We ran rev-vdW-DF2 on a thin film exposing the (100) face of K₂CaBr₄ (potassium calcium bromide) (about 12 Å thick (on the ordered crystal's own axes)) and found that its calculated smallest direct gap is 4.182 eV.
We ran DFT-HSE06 on a thin film exposing the (100) face of CdK₂SiTe₄ (about 13 Å thick (on the ordered crystal's own axes)) and found that its calculated smallest direct gap is 2.139 eV.
We ran DFT-HSE06 on Sn₂Te₅ (tin telluride) in C2/m, no. 12 and found that its calculated smallest direct gap is 1.114 eV.
We ran HISS on the (1 0 0) face of Rb₅Au₃O₂ (rubidium gold oxide) in Pbam, no. 55 (11.0 Å film) and found that its calculated smallest direct gap is 2.148 eV.
When Na₂LiCoH₆ (sodium lithium cobalt hydride) in Fm-3m, no. 225 is calculated with DFT-HSE06, the calculated smallest direct gap is 4.603 eV.
When ordered Rb₀.₅K₀.₅SbS₂ in C2, no. 5 is calculated with DFT (LDA), the calculated smallest direct gap is 1.665 eV.
We ran DFT-PBEsol on a thin film exposing the (100) face of Ba₂MgF₆ (barium magnesium fluoride) (about 8 Å thick (on the ordered crystal's own axes), with Br for the outermost F) and found that its calculated smallest direct gap is 4.423 eV.
We ran N12-SX on CoSr₃C₃N₃ in P6₃/m, no. 176 and found that its calculated smallest direct gap is 2.048 eV.
When SiGe in Fmmm is calculated with HSEsol, the calculated smallest direct gap is 0.688 eV.
We ran N12 on the (0 1 0) face of CdGePAs in Cc, no. 9 (12.4 Å film) and found that its calculated smallest direct gap is 1.036 eV.
When the (11-20) face of InBP₂ in P3m1, no. 156 (7.2 Å film) is calculated with DFT-HSE06, the calculated smallest direct gap is 1.641 eV.
We ran TM on the (0 0 1) face of α-sodium tetrathioantimonate (10.8 Å film) and found that its calculated smallest direct gap is 2.393 eV.
When the (1 0 0) face of Sr₂In₂O₅ (strontium indium oxide) in C2/m, no. 12 (9.6 Å film) is calculated with HSEsol, the calculated smallest direct gap is 3.106 eV.
We ran HSE06+D3(BJ) on a sheet of In3GaTeSe3 in Pm (2 layers) and found that its calculated smallest direct gap is 1.862 eV and its hole mass (harmonic mean over directions) is 3.108 m_e.
We ran HISS on Ba4SSe3 in R-3m and found that its calculated smallest direct gap is 3.385 eV and its hole mass (harmonic mean over directions) is 0.544 m_e.
When the (11-20) face of ordered Cs₀.₈K₀.₂H in R-3m, no. 166 (6.5 Å film) is calculated with N12-SX, the calculated smallest direct gap is 2.518 eV.
When the (1 0 0) face of InGa₃Al₂P₆ (indium gallium aluminum phosphide) in C2, no. 5 (5.9 Å film) is calculated with DFT-PBEsol, the calculated smallest direct gap is 0.526 eV.
When the (11-20) surface of MgPb3S4 in R-3m (6.1 Å film) is calculated with DFT-HSE06, the calculated smallest direct gap is 0.904 eV.
We ran DFT-HSE06 on the (1 0 0) face of FrRb₂TaTe₄ (francium rubidium tantalum telluride) in I-42m, no. 121 (8.7 Å film) and found that its calculated smallest direct gap is 2.109 eV.
When the (1 0 0) face of ordered In₀.₄Al₀.₆P₀.₄As₀.₆ in Imm2, no. 44 (6.1 Å film) is calculated with DFT-HSE06, the calculated smallest direct gap is 1.267 eV.
When the (10-10) surface of Na3LaCl6 in R-3 (8.1 Å film) is calculated with HSE12s, the calculated smallest direct gap is 5.892 eV.
When InAl2Sb3 in Cc is calculated with DFT-r2SCAN, the calculated smallest direct gap is 1.312 eV.
When the (100) surface of Al3P2Sb in Imm2 (12.1 Å film) is calculated with mTASK, the calculated smallest direct gap is 1.916 eV.
We ran sX-LDA on the (001) surface of Li2WO4-IV in C2/c (12.5 Å film) and found that its calculated smallest direct gap is 5.139 eV.
When the (1 1 0) face of Fr₂NaAlCl₆ (francium sodium aluminum chloride) in Fm-3m, no. 225 (7.3 Å film) is calculated with sX-LDA, the calculated smallest direct gap is 4.694 eV.
When a sheet of CoTeI in C2/m (3 layers) is calculated with LDA+U, the calculated smallest direct gap is 0.734 eV.
We ran DFT (LDA) on the (11-20) surface of NaScS2 in R-3m (3.7 Å film) and found that its calculated smallest direct gap is 2.741 eV.
When the (0 1 0) face of SrMg₂CrN₄ (strontium magnesium chromium nitride) in Pmn2₁, no. 31 (11.2 Å film) is calculated with DFT-PBEsol, the calculated smallest direct gap is 1.437 eV.
We ran DFT-HSE06 on the (1 0 0) face of ordered In₀.₆Al₀.₄P₀.₆As₀.₄ in Imm2, no. 44 (4.1 Å film) and found that its calculated smallest direct gap is 2.338 eV.
When the (11-20) surface of KCd2Zn2As3 in R-3m (6.3 Å film) is calculated with HSE12, the calculated smallest direct gap is 1.355 eV.
When the (100) surface of Li2MgTiO4 in I-4m2 (6.0 Å film) is calculated with DFT-HSE06, the calculated smallest direct gap is 3.679 eV.
We ran HISS on the (1 0 0) face of CdC₄N₂H₄Cl₂ in C2/m, no. 12 (11.5 Å film) and found that its calculated smallest direct gap is 4.496 eV.